compound & system & method & remark & ε(+2/+1) − E$_{VBM}$, a-Y$_2$O$_3$ [eV] & ε(+1/0) − E$_{VBM}$, a-Y$_2$O$_3$ [eV] \\
\hline
oxygen vacancy (V_O) close to the interface between amorphous Y$_2$O$_3$ and amorphous SiO$_2$ & 1.3 Å from interface 1 in a-SiO$_2$, coordinated by 2 Si and 1 Y & DFT-r2SCAN & one site in one model; a metastable level in HSE06; includes a wider rearrangement of the stack; not converged with the cell's size; the same calculation in HSE06 missed its lab check & 1.93 & 1.06 \\